DFT results

clean TiN(100) surface, ordered monolayer of the phosphonic acid C8H19O3P (R-PO(OH)2 → RPO3* + H2, R = octyl), 3.74 molecules per nm², 1 per cell / rev-vdW-DF2 (remark: not checked against measurements) / grafting energy per molecule from the vapour onto the ungrafted surface (favourable when negative): -3.26 eV / SAM formation energy per area vs the unfunctionalized surface and gas-phase precursor (favorable when negative): -12.2 eV/nm² / work function of the bare surface: 3.20 eV
Ir(111), with a quarter layer of O in fcc hollows (2×2), C atom (bonded to H, 2 C and Mg; one of 5 alike) of intact adsorbed MgCp2, coverage 0.98 per nm² / PBEsol ΔSCF on r2SCAN+rVV10 geometries (remark: its lab check passed, but had no case like this; partly dissociated, with a bond stretched by over 18%) / C 1s BE (vs. E$_F$, one-point calibration to experiment): 283.93 eV
a-InGaZnO (In:Ga:Zn = 2:1:1), Zn atom (bonded to 4 O at 1.92 to 2.11 Å), defect-free, quenched sample 7 / LAK on r2SCAN geometries (remark: such values missed their lab check; a learned potential made the glass) / ⁶⁷Zn quadrupolar coupling constant C_Q: 22.7 MHz
monoclinic HfO$_2$ (hafnium oxide) (space group P2$_1$/c), baddeleyite structure, axes a < b < c, β = 100°, in shear on (011) along [-100], other stresses relaxed / HSE06 on r2SCAN geometries (remark: the same calculation in r2SCAN missed its lab check; the functionals may not fail in the same way) / ideal shear strength τ$_{max}$ (estimated at the strain where the r2SCAN stress peaks): 16.8 GPa